Calculated properties

r²SCAN ΔSCF on r²SCAN+rVV10 geometries predicts that a C atom (in a molecule with no bond to the surface; bonded to 3 H and C; one of 3 alike) of intact adsorbed dicobalt hexacarbonyl tert-butylacetylene on amorphous SiO2 with 4.1 Si-CH3 groups/nm² (surface concentration Γ = 0.69 nm⁻²) (remark: its lab check passed, but had no case like this; one small patch, and a learned potential made the glass) has a binding energy E_b of the carbon 1s level with respect to the vacuum level of the surface without adsorbates (calibrated to one measured line) of 289.41 eV.